DFT-r2SCAN run on Co2AlSi2 [P-3m1], interstitial As (remark: with one Al atom pushed out of its site, with the framework broken) finished: binding energy of a single interstitial As atom = -2.26 eV
DFT-r2SCAN run on Ca4Ni3(CN)2C [C2/m], interstitial As finished: binding energy of a single interstitial As atom = -0.86 eV, volume change on inserting one As atom = 16.2 Å³, M_tot(host cell + one As atom) − M_tot(host cell) = 0.00 μ_B
DFT-r2SCAN run on Pt₂Te [P6₃/mmc, no. 194], As at an interstitial site (remark: sensitive to the k-mesh, with the framework broken) finished: binding energy of a single interstitial As atom = -0.85 eV
DFT-r2SCAN run on Sc₃C₄ [P4/mnc, no. 128], As at an interstitial site (remark: with one C atom pushed out of its site) finished: binding energy of a single interstitial As atom = -3.30 eV, volume change on inserting one As atom = 28.5 Å³